CsTl2AgCl4 (Cmcm) by r2SCAN+rVV10 => volume per atom 32.3 A^3/atom
TlAg2SnBr8 (P-1) by r2SCAN+rVV10 => me* (DOS) 3.7 m_0, effective DOS Nc (T = 300 K) 1.8e+20 cm⁻³, energy distance to the next-lowest conduction band with the same spin orientation 1.32 eV, hole effective mass 7.1 m_0, valence-band density-of-states effective mass 9.1 m_0, effective density of states in the valence band at 300 K 6.9e+20 cm⁻³
RhPt2Cu8 (C2/m) by r²SCAN => ρ × λ (worst axis) 19.8 ×10⁻¹⁶ Ω m²
LaScSb2 (R-3m) by r2SCAN+rVV10 => E_form -1.29 eV atom⁻¹
Y2RhAu (P4/mmm) by r²SCAN => calculated energy band gap 0.00 eV
GeF3 (Fm-3m) by r²SCAN => avg. Bader charge (Ge) 2.25 e, avg. Bader charge (F) -0.75 e
Heusler DyPd2Sn by r²SCAN => color coordinate L* 77, redness (a*) -6, b* coordinate in CIELAB colour space 29, C* (CIELAB color) 30
Sr2Au3Zn4Ga (P-4m2) by r²SCAN => bulk modulus B0 69 GPa